{"formula": "L12 HfIr₃ (111)", "xc": "RPBE", "ΔE_O (RPBE) [eV]": -0.33, "ΔE_N (RPBE) [eV]": -1.20, "nitrogen adsorption energy minus oxygen adsorption energy calculated with the RPBE functional [eV]": -0.866}
{"formula": "rhombohedral Nd₂Au₂Zn₁₅ (0001)", "sg": "#166", "xc": "RPBE", "ΔE_O (RPBE) [eV]": -0.75, "ΔE_C (RPBE) [eV]": 2.62, "carbon adsorption energy minus oxygen adsorption energy calculated with the RPBE functional [eV]": 3.37}